When an In atom (bonded to 5 O; 3.92 Å from the defect) at interstitial H (charge +1; as a hydroxyl; nearest metals In at 2.5 Å, In at 2.6 Å, In at 2.9 Å, In at 3.1 Å and In at 3.3 Å) in amorphous-phase In₂O₃ is calculated with r2SCAN meta-GGA (remark: such values missed their lab check, which had only other elements; a learned potential made the glass; the structure isn't a minimum in HSE06; the sign means little, as η is near 1), the ¹¹⁵In quadrupolar coupling constant C_Q is 194 MHz and the asymmetry parameter of the nuclear quadrupole interaction is 0.90.